With r2SCAN+rVV10, we obtain for the reaction Al-O + HCl → Al-Cl + H-O of one molecule with one Al-O bond in glassy LaAlO₃ (at one 1.74 Å bond picked for a low transition state, with the attacked Al bonded to 4 O, and the leaving O to 2 Al and 1 La at angles of 114° and 139° to the bond, before the molecule comes) (remark: a learned potential made the glass) a Bader charge of the attacked Al of 2.48 e and a Bader charge of the leaving O of -1.63 e. Calculations on the reaction Al-O + HCl → Al-Cl + H-O of one molecule with one Al-O bond in glassy Al₃O₃N (at one 1.76 Å bond picked as typical, with the attacked Al bonded to 2 O and 2 N, and the leaving O to 3 Al at angles of 93° and 137° to the bond, in the product) with r2SCAN+rVV10 (remark: a learned potential made the glass; other bonds change too; the attacked bond doesn't fully break) yield a Bader charge of the attacked Al of 2.44 e, a Bader charge of the leaving O of -1.55 e, a Bader charge of the molecule's Cl of -0.88 e and a Bader charge of the transferred H of 0.65 e.